Computed values

Compound, Symmetry, System, Theory, Remark, Result
TiRh2Al3, #6, -, GGA-PBEsol, without LO-TO splitting, highest zone-center phonon frequency 420 cm-1
MgZnHg4Se4Te2, #8, under an applied pressure of 2 GPa, HISS, -, volume 28.1 Å³/atom